DFT results

1. tetragonal MoB, dilute barium on the molybdenum site: DFT-r2SCAN (remark: with a chemical potential of -0.75 eV for the replaced atom) solution energy referenced to the solute's elemental chemical potential 8.47 eV